compound  case  method  remark  DOS(E_F) of cation plane 1 [per eV per cation]  DOS(E_F) of cation plane 2 [per eV per cation]  DOS(E_F) of cation plane 3 [per eV per cation]  DOS(E_F) of cation plane 4 [per eV per cation]  DOS(E_F) of cation plane 5 [per eV per cation]  DOS(E_F) of cation plane 6 [per eV per cation]
polar Pca2_1 Hf0.5Zr0.5O2(001) slab between the Ti faces of two TiN(111) electrodes shorted together  8 cation planes thick, ordered alloy, rock-salt TiN strained to fit the film, abrupt single-domain model, polarization counted from cubic fluorite, with Zr in place of all the outermost cations at its top interface, polarized toward the top interface, planes counted from the interface that the polarization points away from  r2SCAN+rVV10  not checked against measurements  0.24  0.015  0.0023  0.00043  0.0015  0.016
shorted metal-insulator-metal capacitor with NiAl(110) electrodes and a wurtzite AlN(0001) dielectric  8 cation planes thick, CsCl-type NiAl strained to fit the film, abrupt single-domain model, polarized from bottom to top, with one N moved from the film's outermost layer into the electrode at the top interface, one per 42 Å², neutral cell, planes counted from the interface that the polarization points away from  r2SCAN+rVV10  not checked against measurements; the electrode is strained by up to 6.0%  0.0041  0.00046  5.3e-05  2.7e-05  0.00014  0.0015
ferroelectric o-phase (Pca21) Hf0.5Zr0.5O2 (001) layer between two grounded Au (111) contacts  8 cation planes thick, ordered alloy, fcc Au strained to fit the film, abrupt single-domain model, polarization counted from cubic fluorite, polarized from bottom to top, with one O moved from the film's outermost layer into the electrode at the bottom interface, one per 79 Å², neutral cell, planes counted from the interface that the polarization points away from  r2SCAN+rVV10  not checked against measurements; an electrode reconstructed  0.012  0.00084  8e-05  8.4e-06  3.7e-05  0.00038